## LuReN3 (Pnma), compare: mixture
PBEsol against the same mixture relaxed again results
energy in PBEsol above the mixture of its competing phases: -5 meV per atom

## AlVBO4 (P4122)
r2SCAN+U results
shear modulus: 174 GPa
Young's modulus: 426 GPa

## Zr3C2Sb (P63/mmc), (0001) surface plane
r²SCAN results
surface energy: 1.49 J/m²

## ScMgAg (Pnma)
r²SCAN results
net magnetic moment: 0.00 μB per atom

## La2MgMoO6 (P21/c)
r²SCAN results
density: 6.48 g/cm³
energy above competing phases: 22 meV/atom
cohesive energy: 6.34 eV/atom

## Na4WSe4S (P-1)
r²SCAN results
volume: 28.0 Å³ per atom

## Ca2PN3 (Cmce)
HSE results
computed least direct gap: 3.94 eV

## Li4Si3(BF4)4F12 (I-43m)
DD-r2SCANH results
excess of the least direct gap over the band gap by DD-r2SCANH: 0.03 eV